Computed values

At the TASK level, interstitial H near the interface of SiO2 on relaxed Si0.25Ge0.75(001) (8.6 Å into the Si0.25Ge0.75 from interface 1, bonded to 1 Ge + 1 Si at charge +1, bonded to 1 Si at charge -1) (remark: one site in one model; a metastable level in HSE06; the same calculation in HSE06 missed its lab check) shows a transition level above valence band of Si0.25Ge0.75 (+1/0) of 0.46 eV and a transition level above valence band of Si0.25Ge0.75 (0/-1) of 0.01 eV.